First-principles data

DFT-r2SCAN predicts that Mn2VGa (P4/mmm, No. 123) has a volume-normalised absorption cross-section of a small spherical particle in water over 400–700 nm of 11 μm²/μm³ and a volume-normalised absorption cross-section of a small spherical particle in water over 700–1350 nm of 4.9 μm²/μm³. DFT-r2SCAN predicts that Nb14WGe (Cmmm, No. 65) has a volume-normalised absorption cross-section of a small spherical particle in water over 400–700 nm of 12 μm²/μm³ and a volume-normalised absorption cross-section of a small spherical particle in water over 700–1350 nm of 3.7 μm²/μm³. DFT-r2SCAN gives CoIrP (F-43m, No. 216) a volume-normalised absorption cross-section of a small spherical particle in water over 400–700 nm of 16 μm²/μm³ and a volume-normalised absorption cross-section of a small spherical particle in water over 700–1350 nm of 7.1 μm²/μm³. DFT-r2SCAN gives TiTa2AlC2 (P63/mmc, No. 194) a volume-normalised absorption cross-section of a small spherical particle in water over 400–700 nm of 11 μm²/μm³ and a volume-normalised absorption cross-section of a small spherical particle in water over 700–1350 nm of 4.8 μm²/μm³. DFT-r2SCAN predicts that TbFe2B2 (I4/mmm, No. 139) has a volume-normalised absorption cross-section of a small spherical particle in water over 400–700 nm of 16 μm²/μm³ and a volume-normalised absorption cross-section of a small spherical particle in water over 700–1350 nm of 5.5 μm²/μm³. DFT-r2SCAN predicts that La2Zn2InGa (P3m1) has a volume-normalised absorption cross-section of a small spherical particle in water over 400–700 nm of 16 μm²/μm³ and a volume-normalised absorption cross-section of a small spherical particle in water over 700–1350 nm of 3.4 μm²/μm³. DFT-r2SCAN predicts that MgPd4Ga3 (R-3m, No. 166) has a volume-normalised absorption cross-section of a small spherical particle in water over 400–700 nm of 33 μm²/μm³ and a volume-normalised absorption cross-section of a small spherical particle in water over 700–1350 nm of 1.8 μm²/μm³. DFT-r2SCAN predicts that SrZn2InGe (I4mm, No. 107) has a volume-normalised absorption cross-section of a small spherical particle in water over 400–700 nm of 11 μm²/μm³ and a volume-normalised absorption cross-section of a small spherical particle in water over 700–1350 nm of 7.1 μm²/μm³. DFT-r2SCAN gives Sc2Mg2Fe (I4/mmm) a volume-normalised absorption cross-section of a small spherical particle in water over 400–700 nm of 19 μm²/μm³ and a volume-normalised absorption cross-section of a small spherical particle in water over 700–1350 nm of 4.8 μm²/μm³. DFT-r2SCAN predicts that Rh4Pt2Sn2B (I4/mmm, No. 139) has a volume-normalised absorption cross-section of a small spherical particle in water over 400–700 nm of 13 μm²/μm³ and a volume-normalised absorption cross-section of a small spherical particle in water over 700–1350 nm of 2.1 μm²/μm³. DFT-r2SCAN gives TlCu3S3 (Pm-3n, No. 223) a volume-normalised absorption cross-section of a small spherical particle in water over 400–700 nm of 7.4 μm²/μm³ and a volume-normalised absorption cross-section of a small spherical particle in water over 700–1350 nm of 21 μm²/μm³. DFT-r2SCAN gives La4Zn2GaAl (R-3m, No. 166) a volume-normalised absorption cross-section of a small spherical particle in water over 400–700 nm of 15 μm²/μm³ and a volume-normalised absorption cross-section of a small spherical particle in water over 700–1350 nm of 4.0 μm²/μm³. DFT-r2SCAN predicts that SrY3Fe (Pm-3m, No. 221) has a volume-normalised absorption cross-section of a small spherical particle in water over 400–700 nm of 21 μm²/μm³ and a volume-normalised absorption cross-section of a small spherical particle in water over 700–1350 nm of 6.3 μm²/μm³. DFT-r2SCAN gives Co4ZnGa11 (P2/m) a volume-normalised absorption cross-section of a small spherical particle in water over 400–700 nm of 7.0 μm²/μm³ and a volume-normalised absorption cross-section of a small spherical particle in water over 700–1350 nm of 3.7 μm²/μm³. DFT-r2SCAN predicts that CaAu3Al3 (P21/m, No. 11) has a volume-normalised absorption cross-section of a small spherical particle in water over 400–700 nm of 20 μm²/μm³ and a volume-normalised absorption cross-section of a small spherical particle in water over 700–1350 nm of 3.8 μm²/μm³. DFT-r2SCAN predicts that Zr6RuPt (I4/mmm) has a volume-normalised absorption cross-section of a small spherical particle in water over 400–700 nm of 14 μm²/μm³ and a volume-normalised absorption cross-section of a small spherical particle in water over 700–1350 nm of 4.3 μm²/μm³.